With r2SCAN+rVV10, we obtain for the reaction O-SiH2(NEt2)* + NH3 → O-SiH(NH2)(NEt2)* + H2 (co-reactant's ligand exchange; following O-H* + SiH2(NEt2)2 → O-SiH2(NEt2)* + HNEt2; the grafted Si is bonded to one O of the surface) on OH-terminated α-cristobalite SiO₂(101) with 4.9 OH nm⁻² as single silanols (1.63 nm² cell) (remark: charges from the smooth valence density) an AIM charge of the reacting O atom in the transition structure of -1.48 e, an AIM charge of the reacting Si atom in the transition structure of 2.94 e and an AIM charge of the reacting N atom in the transition structure of -1.50 e.